Calculated properties

At the PBE+D3 level, antifluorite lithium oxide(111) surface (slab thickness = 16.0 Å) shows an ionisation energy of 4.12 eV. According to PBEsol, CIn2S(11-20) surface (R3m, No. 160) (slab thickness = 3.8 Å) has an ionisation energy of 5.22 eV. At the r2SCAN+rVV10 level, Cd2SSe(110) surface (P4/mmm, No. 123) (slab thickness = 5.5 Å) shows an ionisation energy of 5.52 eV. At the PBE level, a (11-20) thin film of InGaSb2 (indium gallium antimonide) (~9 Å thick, outermost Sb replaced by P) shows an ionisation energy of 4.97 eV.